Calculated properties

InSc$_3$N$_4$ (Pmm2, No. 25) was studied in GGA-PBEsol (remark: doubtful), where its hole mass (harmonic mean over directions) equals 0.409 m_e. TiWO$_5$ (Pmc2$_1$, No. 26) (+2.25% [001]/[010] shear strain) was studied in GGA-PBEsol (remark: doubtful: the cell may not be fully relaxed), where its hole mass (harmonic mean over directions) equals 1.707 m_e. CsRbO (F-43m, No. 216) (-1.5% biaxial (001) strain at constant perpendicular cell length) was studied in GGA-PBEsol (remark: doubtful), where its hole mass (harmonic mean over directions) equals 2.180 m_e. Within GGA-PBEsol, an isolated sheet of Zr$_2$S$_3$Se (under an in-plane biaxial strain of +1.6%) (remark: doubtful) is found to have a hole mass (harmonic mean over directions) of 1.923 m_e. LiFeF$_4$ (I4$_1$/amd, No. 141) (at 7.5 GPa) was studied in GGA-PBE (remark: not the ground state; doubtful), where its hole mass (harmonic mean over directions) equals 2.323 m_e. Within GGA-PBEsol, TaNbO$_5$ (Pmm2, No. 25) ((001)-plane biaxial strain: -1%) is found to have a hole mass (harmonic mean over directions) of 1.915 m_e. K$_2$La$_2$Si$_3$O$_{10}$ (I4/mmm, No. 139) was studied in r²SCAN, where its hole mass (harmonic mean over directions) equals 1.327 m_e. GaZnInO$_4$ (R3m, No. 160) was studied in r²SCAN (remark: doubtful), where its hole mass (harmonic mean over directions) equals 1.202 m_e. Within r2SCAN+D3(BJ), CdSn$_2$ZnO$_4$ (Imm2, No. 44) (at 1.5 GPa) is found to have a hole mass (harmonic mean over directions) of 0.520 m_e. Within LAK, Al4PAs3 (Cm) is found to have a hole mass (harmonic mean over directions) of 0.369 m_e. Y2Zr2O7 (Fd-3m) (-1.6% biaxial strain in the (001) plane) was studied in GGA-PBEsol (remark: doubtful), where its hole mass (harmonic mean over directions) equals 0.821 m_e. CdZnGa4O8 (F-43m) was studied in GGA-PBEsol (remark: doubtful), where its hole mass (harmonic mean over directions) equals 2.056 m_e, its Poisson's ratio (Hill average) equals 0.339 and its longitudinal speed of sound in a polycrystal equals 6.468 km/s. Within rev-vdW-DF2, CrMoO$_6$ (P2$_1$/m, No. 11) is found to have a hole mass (harmonic mean over directions) of 1.987 m_e. Within GGA-PBEsol, Sr$_2$HfTiO$_6$ (Amm2, No. 38) (remark: doubtful) is found to have a hole mass (harmonic mean over directions) of 1.352 m_e. Bi$_2$ScAlO$_6$ (P-6m2, No. 187) was studied in AM05, where its hole mass (harmonic mean over directions) equals 1.408 m_e. PbGeCSe (R3m, No. 160) (at 2 GPa) was studied in r²SCAN, where its hole mass (harmonic mean over directions) equals 0.443 m_e. Within r²SCAN, KSn$_2$Cl$_5$ (I4/mcm, No. 140) is found to have a hole mass (harmonic mean over directions) of 1.447 m_e. SnSi$_5$C$_6$ (C2, No. 5) (at 10 GPa) was studied in GFN1-xTB (tight binding), where its hole mass (harmonic mean over directions) equals 0.803 m_e. Within WC, BiSbO4 (I41/a) is found to have a hole mass (harmonic mean over directions) of 1.372 m_e. beta-silicon nitride (P6$_3$/m, No. 176) (-2.25% biaxial (10-10) strain at constant perpendicular cell length) was studied in WC, where its hole mass (harmonic mean over directions) equals 0.967 m_e. In the lab, TiO2 (anatase, I41/amd) shows a hole mass of 0.8 m_e (298 K). fluorite TiO2 (Fm-3m) was studied in revPBE, where its hole mass (harmonic mean over directions) equals 0.587 m_e. Within GGA-PBEsol, InYAl2N4 (P3m1) is found to have a hole mass (harmonic mean over directions) of 0.648 m_e. A sheet of Zr2Se3S (+3% biaxial strain in its plane) was studied in DFT-LDA, where its hole mass (harmonic mean over directions) equals 0.179 m_e, its energy relative to the unstrained cell equals 18.83 meV/atom and its mean in-plane stress, positive in tension equals 2.410 N/m. Within r2SCAN+D3(BJ), orthorhombic silicon diselenide ((001)-plane biaxial strain: +0.75%) is found to have a hole mass (harmonic mean over directions) of 1.351 m_e, an energy relative to the unstrained cell of 0.174 meV/atom and a mean in-plane stress, positive in tension of 0.188 GPa.